DFT results

With r2SCAN, we obtain for the complex formed by nitrogen-site carbon and silicon-site carbon (C_N–C_Si) in β-Si3N4 (charge +3, on the N site with 3 Si at 1.73 to 1.74 Å) (remark: such values missed their lab check) a Si 2p initial-state CLS (binding-energy scale, perfect-crystal reference) of one atom at a distance of 3.4 Å from the defect centre of 1.76 eV, a Si 2p initial-state CLS (binding-energy scale, perfect-crystal reference) of one atom at a distance of 3.5 Å from the defect centre of 2.05 eV, a Si 2p initial-state CLS (binding-energy scale, perfect-crystal reference) of one atom at a distance of 3.6 Å from the defect centre of 1.54 eV, a N 1s initial-state CLS (binding-energy scale, perfect-crystal reference) of one atom at a distance of 3.7 Å from the defect centre of 1.50 eV, a N 1s initial-state CLS (binding-energy scale, perfect-crystal reference) of one atom at a distance of 3.8 Å from the defect centre of 1.46 eV and a N 1s initial-state CLS (binding-energy scale, perfect-crystal reference) of one atom at a distance of 5.2 Å from the defect centre of 2.70 eV. Calculations on HexSH adsorbed on amorphous HfO2 with 6.7 OH per nm² (coverage 0.84 per nm², intact) with RPBE-D3//r2SCAN+rVV10 (remark: not checked against measurements; one small patch, and a learned potential made the glass) yield an adsorption energy, defined as E(adsorbate/surface) − E(surface) − E(free adsorbate) of -1.20 eV.